Simulation summary

Calculations on N2S3Sm4 (space group C2/m) (T = 600 K) with r2SCAN yield a median mean free path Λ of thermal energy carriers of 23 nm, a median velocity of the phonons responsible for heat conduction of 2.4 km/s and a median heat-carrier lifetime of 9.1 ps.

With r2SCAN, we obtain for IrMn2 (space group Cmcm) a phonon cut-off frequency ν_max of 271 cm⁻¹, an average phonon frequency ⟨ω⟩ of 178 cm⁻¹, a Debye temperature from the mean phonon frequency of 341 K, a widest phononic band gap of 0 cm⁻¹, a phonon zero-point energy EZP of 33.0 meV atom⁻¹ and a heat capacity per unit mass at constant volume and 298 K of 0.232 kJ/(kg K).

Calculations on Cs2Mn3S4 (space group Ibam) (T = 300 K) with r2SCAN+rVV10 yield a wavenumber below which vibrational modes carry 50% of the heat current of 37 cm⁻¹ and a wavenumber below which vibrational modes carry 90% of the heat current of 132 cm⁻¹.

With r2SCAN+U, we obtain for MnO6TeY (space group C2/c) a net magnetization of 0.00 μ_B/atom.

With r2SCAN and r2SCAN+rVV10, we obtain for CdSeTeZn (space group I212121) (remark: signs depend on the cell's orientation) a lattice contribution to the linear electro-optic coefficient r63 of 0.45 pm/V, a lattice contribution to the linear electro-optic coefficient r41 of 0.38 pm/V and a lattice contribution to the linear electro-optic coefficient r52 of 0.34 pm/V.

Calculations on InO3Sc (space group R-3) with r2SCAN yield a heat capacity per unit mass at constant volume and 298 K of 0.469 kJ/(kg K).

With r2SCAN, we obtain for LiNdO4Ti (space group P4/nmm) a F_vib(50 K) of 67 meV atom⁻¹, a F_vib(100 K) of 66 meV atom⁻¹, a F_vib(200 K) of 57 meV atom⁻¹, a F_vib(298 K) of 42 meV atom⁻¹, a F_vib(600 K) of -42 meV atom⁻¹ and a F_vib(1000 K) of -208 meV atom⁻¹.

With r2SCAN, we obtain for BaCa2O8P2 (space group R-3) a frequency ω of the strongest infrared-active mode of 976 cm⁻¹, an integrated intensity of the strongest infrared absorption band of 3539 km/mol, an infrared intensity sum of 8520 km/mol and a wavenumber of the highest-lying longitudinal polar phonon of 1118 cm⁻¹.